rutile-type VF₂ / DFT-HSE06 / largest on-site spin moment: 2.728 μ_B
triclinic ordered BaSe₀.₅S₁.₅ (P1) / DFT-PBE / polycrystalline longitudinal elastic wave velocity vl: 3.573 km/s / transverse acoustic velocity vT in polycrystalline form: 1.814 km/s / θD from elastic constants: 192.8 K
BiSbTe3, sheet / DFT-r2SCAN / EA: 4.15 eV
FeB-type HfSi (Pnma), (100)-oriented surface, 13.7 Å thick film / DFT-PBE / DOS within ~0.2 eV of EF: 0.471 states/eV per atom
tetragonal CeRuPO (P4/nmm), (100)-oriented surface, 7.9 Å thick film / DFT-PBEsol (remark: doubtful) / DOS within ~0.2 eV of EF: 1.340 states/eV per atom
omega-WB₂, Cl_B (site 3 of 3), 12.5% Cl doping / MS2 / DOS within ~0.4 eV of EF: 0.362 states/eV per atom
monoclinic AuAlSb₄O₁₂ (P2/m), neutral Al_Sb (site 1 of 2), 36 atoms per supercell, pure elements as reference / DFT-PBEsol (remark: doubtful: it includes the strain energy of another functional's geometry) / formation enthalpy: -3.66 eV
rhombohedral Li₂TaNbO₆ (R3) / PET-OMAD-S (machine-learned potential) / mean atomic volume: 11.1 Å³ per atom
monoclinic MgZn₂O₃ (P2₁), neutral Oᵢ, 24 atoms per supercell, pure elements as reference / DFT-PBEsol / formation enthalpy: 1.49 eV
monoclinic Pb₆SeS₅ (C2/m) / DFT-PBE / a: 7.401 Å / lattice parameter b: 12.82 Å / unit-cell edge length c: 7.402 Å / theoretical density: 7.433 g/cc / ⟨dNN⟩: 2.996 Å / angle β between the conventional lattice vectors a and c: 109.5 degrees
hexagonal BiTaS₄ (P6̄m2), Pb_Bi, substituted fraction x = 1/4 / PBE+D3(BJ) / DOS within ~0.4 eV of EF: 0.647 states/eV per atom
monoclinic NbWS₂Se₂ (Pm) / r²SCAN+D3(BJ) / a: 5.752 Å / lattice parameter b: 3.320 Å / unit-cell edge length c: 12.59 Å / theoretical density: 6.894 g/cc / ⟨dNN⟩: 2.457 Å / angle β between the conventional lattice vectors a and c: 90.47 degrees
monoclinic SnSSe (P2₁/m), 2D form, 1 layer thick / DFT (LDA) / EA: 5.50 eV
rhombohedral InGaSSe (R3m) / PBE+D3(BJ) (remark: without LO-TO splitting) / maximum zone-center phonon frequency (no LO-TO splitting): 300 cm-1
triclinic Hf₂Sn₂Se₃S₅ (P1), N_S (site 1 of 5), substituted fraction x = 1/10 / DFT-PBE (remark: doubtful: it includes the strain energy of another functional's geometry) / energy of substitution: 1.42 eV
monoclinic Ta₂VC₃ (C2/c) / SevenNet-0 (machine-learned potential) / formation energy per atom: -0.55 eV atom⁻¹